Calculated properties

With r2SCAN, we obtain for Pb3 U1 (Pm-3m) a magnitude of the spin contribution to the uranium magnetic moment in the presence of SOC of 2.58 μ_B.

Calculations on FrFePO4·6H2O (Imm2) with r²SCAN+U yield a magnitude of the spin contribution to the iron magnetic moment in the presence of SOC of 3.51 μ_B and a total ms (with SOC) of 4.00 μB per formula unit.

With r2SCAN, we obtain for Pd8 Sb1 V2 (C2/m) a magnitude of the spin contribution to the vanadium magnetic moment in the presence of SOC of 1.72 μ_B.

Calculations on O12 P3 Ti1 W1 Zn1 (R3c) with r²SCAN+U yield a magnitude of the spin contribution to the tungsten magnetic moment in the presence of SOC of 1.36 μ_B and a total ms (with SOC) of 2.96 μB per formula unit.

Calculations on Au1 C1 La2 Mn1 (P4/mmm) with r2SCAN yield a magnitude of the spin contribution to the manganese magnetic moment in the presence of SOC of 3.08 μ_B.

Calculations on Fr1 I6 U1 (C2) with r²SCAN+U yield a magnitude of the spin contribution to the uranium magnetic moment in the presence of SOC of 1.40 μ_B.

With r2SCAN, we obtain for CrNiIr (Imm2) a magnitude of the spin contribution to the chromium magnetic moment in the presence of SOC of 2.22 μ_B, a magnitude of the spin contribution to the nickel magnetic moment in the presence of SOC of 0.23 μ_B and a magnitude of the spin contribution to the iridium magnetic moment in the presence of SOC of 0.16 μ_B.

Calculations on Ce1 N2 Sb1 U1 (I4mm) with r2SCAN yield a magnitude of the spin contribution to the cerium magnetic moment in the presence of SOC of 0.16 μ_B and a magnitude of the spin contribution to the uranium magnetic moment in the presence of SOC of 0.88 μ_B.

Calculations on Co1 Cu1 Pt2 Ti2 Zn2 (P-4m2) with r2SCAN yield a magnitude of the spin contribution to the cobalt magnetic moment in the presence of SOC of 1.67 μ_B.

With r2SCAN, we obtain for Pd8Pt3Au (P-1) a magnitude of the spin contribution to the palladium magnetic moment in the presence of SOC of 0.20 μ_B, a magnitude of the spin contribution to the platinum magnetic moment in the presence of SOC of 0.27 μ_B and a total ms (with SOC) of 2.35 μB per formula unit.

With r²SCAN+rVV10, we obtain for Ni2ZrTe3 (P21/m) a magnitude of the spin contribution to the nickel magnetic moment in the presence of SOC of 0.29 μ_B and a total ms (with SOC) of 0.75 μB per formula unit.

With r²SCAN+U, we obtain for Cs4Ag3NpBr12 (Im-3m) a magnitude of the spin contribution to the neptunium magnetic moment in the presence of SOC of 2.85 μ_B and a total ms (with SOC) of 2.88 μB per formula unit.

With r²SCAN+rVV10, we obtain for Hf2 Te4 Ti1 (C2/m) a magnitude of the spin contribution to the titanium magnetic moment in the presence of SOC of 1.20 μ_B.

Calculations on Eu1 Lu2 Po4 (P2/m) with r²SCAN+rVV10 yield a magnitude of the spin contribution to the europium magnetic moment in the presence of SOC of 6.88 μ_B and a total ms (with SOC) of 6.98 μB per formula unit.

Calculations on Cu4 Mn1 Pt5 (Pmma) with r2SCAN yield a magnitude of the spin contribution to the manganese magnetic moment in the presence of SOC of 3.96 μ_B.

Calculations on Al2 Au6 Mn1 (C2/m) with r2SCAN yield a magnitude of the spin contribution to the manganese magnetic moment in the presence of SOC of 4.16 μ_B.